Computed values

With Boltzmann equation in r2SCAN+rVV10, with Be's mass set to 65.4, we obtain for monoclinic MgBe₂Te₃ in Cc (temperature: 300, mass of: Be, mass: 65.4) a κl,avg (300 K, BTE, r2SCAN, mass of one element modified) of 10.17 W/m·K, a lattice thermal conductivity along the most conductive direction at 300 K (BTE, r2SCAN, atomic mass of one element changed) of 10.80 W/m·K, a lattice thermal conductivity along the least conductive direction at 300 K (BTE, r2SCAN, one element's atomic mass modified) of 9.77 W/m·K, a lattice thermal conductivity anisotropy κ_max/κ_min at 300 K with one element's mass changed (BTE, r2SCAN) of 1.11, a r2SCAN BTE isotope-pure κph at T = 300 K, averaged over directions, with one element assigned a different mass of 10.47 W/m·K and an average phonon linewidth-to-frequency ratio at 300 K from the r2SCAN Boltzmann transport equation with the mass of one element modified of 0.59 %.